Simulation summary

Crystal, Case, Method, Remark, net Bader charge of the fluorine atom in the ground state [e]
clean monoclinic HfO2(001) surface, "F atom (bonded to Xe) of intact adsorbed XeF2, 0.95 nm⁻² coverage", r2SCAN on r2SCAN+rVV10 geometries, "the surface is metastable, as it has a lower form; at best metastable, as a reacted form is lower", -0.56